First-principles data

[r2SCAN] Ba2IrAgN (P4/mmm), neutral N vacancy, 30-atom cell, from the pure elements: formation energy = 3.91 eV
[r2SCAN] Sr3Zn2Sn2 (Immm), neutral Sr vacancy (12-fold site), 35-atom cell, from the pure elements: formation energy = 3.25 eV
[HSE06] Ba1 Bi3 Pd2 (R3̄m), neutral native bismuth interstitial (Biᵢ), 24-atom cell, chemical potentials of the pure elements (remark: doubtful: it includes the strain energy of another functional's geometry): formation energy = 0.48 eV
[PBEsol] Ba3 Cr2 S6 (R3̄c), neutral native barium interstitial (Baᵢ), 44-atom cell, chemical potentials of the pure elements (remark: not the ground state): formation energy = 0.84 eV
[PBEsol] Cd5 Se5 Te1 Zn1 (P3), neutral cadmium vacancy defect (VCd) (site 1 of 3), 36-atom cell, chemical potentials of the pure elements: formation energy = 2.86 eV
[PBEsol] H6 K2 O6 Sn1 (R3̄), neutral hydrogen vacancy defect (VH), 60-atom cell, chemical potentials of the pure elements (remark: doubtful: the cell isn't fully relaxed): formation energy = 3.21 eV
[SOGGA] As1 Nb1 O4 (P1̄), neutral native niobium interstitial (Nbᵢ), 36-atom cell, chemical potentials of the pure elements (remark: doubtful: it includes the strain energy of another functional's geometry): formation energy = 0.56 eV
[HSE06] Ag1 Au12 Zn3 (P4/mmm), neutral gold vacancy defect (VAu) (site 2 of 5), 32-atom cell, chemical potentials of the pure elements (remark: doubtful: it includes the strain energy of another functional's geometry): formation energy = 0.53 eV
[optB88-vdW] Cd5 Se6 Te2 Zn3 (R3m), neutral cadmium-on-tellurium antisite (CdTe) (next to 4 Cd), 48-atom cell, chemical potentials of the pure elements (remark: doubtful: it includes the strain energy of another functional's geometry): formation energy = 1.82 eV
[PBEsol] Ag3 O8 Pd1 Sc3 (C2/m), neutral scandium vacancy defect (VSc) (site 2 of 2), 30-atom cell, chemical potentials of the pure elements (remark: doubtful: the cell isn't fully relaxed): formation energy = 11.95 eV
[PET-MAD-S 1.6 (machine-learned potential)] ordered Ba₂.₅Sr₂.₅Mg (C2/m), neutral barium vacancy defect (VBa) (next to 4 Ba and 8 Sr), 36-atom cell, chemical potentials of the pure elements: formation energy = 0.92 eV
[HSE06] Ir1 O4 Ru1 (I4₁md), neutral ruthenium vacancy defect (VRu), 24-atom cell, chemical potentials of the pure elements (remark: doubtful: it includes the strain energy of another functional's geometry): formation energy = 5.31 eV